Simulation summary

We ran r²SCAN+rVV10 on the antipolar Pbca phase of ZrO2 with 6.25% Ti substitution on the cation sublattice (coherent with the (111) plane of the polar phase at -2% biaxial strain, in its own most stable orientation, one SQS supercell (Zr30Ti2O64)) and found that its effective coordination number of Ti is 6.4, its mean bond length of Ti is 2.031 Å, its effective coordination number of Zr is 6.8, its mean bond length of Zr is 2.134 Å, its effective coordination number of O is 3.4 and its mean bond length of O is 2.124 Å.